DFT results

compound; symmetry; method; result
Am6TeO12; #148; r2SCAN; net magnetic moment μ 1.89 μ_B/atom
LaYAgZn; #99; r2SCAN; "d ln M/d ln V 1.74; bulk modulus under hydrostatic loading 59.3 GPa"
Sr3In4Sn2; #12; r2SCAN; "imaginary part of the interband dielectric function at 3 eV 15; imaginary part of the interband dielectric function at 5 eV 4.3"
AgHg2GaTe4; #121; r2SCAN+rVV10; average electron effective mass 0.03 mₑ
NbVPt2; #123; r2SCAN; "R at λ = 450 nm 55 %; R at λ = 550 nm 63 %; R at λ = 633 nm 64 %; R at λ = 650 nm 64 %"
VPd4Cu; #47; r2SCAN; N(EF) 0.57 per eV per atom
C11H12OS2; #2; r2SCAN+rVV10; "nearest-neighbour bond length d(C–H) 1.08 Å; nearest-neighbour bond length d(C–O) 1.22 Å; distance between nearest carbon atoms 1.39 Å; nearest-neighbour bond length d(C–S) 1.82 Å"
Ba3AuGa; #12; r2SCAN; "volume magnetization μ0M 0.011 T; spin polarisation at the Fermi level 7 %"
BiCuF6; R-3; r2SCAN+U; "convex hull distance ΔE_hull 33 meV atom⁻¹; volumetric mass density 5.64 g cm⁻³; formation energy per atom including spin-orbit coupling -1.997 eV/atom"
YAu2In4; P21/m; r2SCAN; "In 5p orbital occupancy per atom 2.2; normalized first moment of the occupied In 5p projected density of states about EF -3.55 eV"
Np3CmO8; #166; r2SCAN; "effective DOS Nv (T = 300 K) 1.6e+20 cm⁻³; ΔE to next VB (same spin) 0.01 eV; absolute energy difference between the majority- and minority-spin VBMs 2.05 eV"
TiCo6Al; P4/mmm; r2SCAN; N(EF) 0.47 per eV per atom